Simulation summary

crystal, symmetry, system, theory, E_vac − E_CBM [eV]
triclinic Bi4(P2Se6)3(-111), P-1, "terminated by 6 Se over Se, from the bulk band edges", r2SCAN+rVV10, 4.28